Calculated properties

Within a mean-field microkinetic model on RPBE//rev-vdW-DF2 (worse than guessing on published processes), thermal ALD of NiAl on Al-terminated NiAl(100) from Ni(EtCp)2, then AlH3(N(CH3)3) (doses: 10 Pa for 2 s then 100 Pa for 10 s, with 5 s purges) (remark: this model missed its lab check; the model has no sink for the precursor's carbon, so any that stays limits growth; the cycles deposit an excess of the co-reactant's metal, off the film's composition; the co-reactant alone keeps depositing its own metal) is found to have a net growth per cycle of aluminum at a deposition temperature of 200 °C of 70000 atoms/nm² and a net growth per cycle of nickel at a deposition temperature of 200 °C of 0.40 atoms/nm².